{"compound": "strontium bismuth arsenide (SrBiAs)", "space_group": "Cmcm", "method": "r2SCAN", "remark": "doubtful", "density of electronic states g(E) within roughly 0.4 eV on either side of the Fermi level [states/eV per atom]": 0.334}
{"compound": "silver tantalum sulfide (AgTaS3)", "space_group": "Cmcm", "method": "PBEsol", "density of electronic states g(E) within roughly 0.4 eV on either side of the Fermi level [states/eV per atom]": 0.076}
{"compound": "barium iridium oxide (Ba2Ir3O8)", "space_group": "C2/m", "system": "substitutional nitrogen on the oxygen site (site 2 of 3), 1 in 16", "method": "HSEsol", "remark": "doubtful: the average over energy may be far from the value at the Fermi level itself, and can even change the other way", "density of electronic states g(E) within roughly 0.4 eV on either side of the Fermi level [states/eV per atom]": 0.187}
{"compound": "CrAu12In3 intermetallic", "space_group": "P4/mmm", "method": "PBEsol", "density of electronic states g(E) within roughly 0.4 eV on either side of the Fermi level [states/eV per atom]": 0.379, "spin polarization near the Fermi level [%]": -0.42, "largest local spin magnetic moment μ_spin [Bohr magnetons]": 3.740}